First-principles data

compound	symmetry	system	method	binding energy of one added Na atom [eV]	voltage for one added Na atom [V]	volume that one added Na atom takes up [Å³]	change of the cell's net moment with one Na atom added [μB]	voltage at which the first Na enters [V]
cubic Na3Al2(PO4)3	Ia-3d, #230	interstitial Na	r²SCAN	-4.50	-4.50	17.7	0.00	-4.50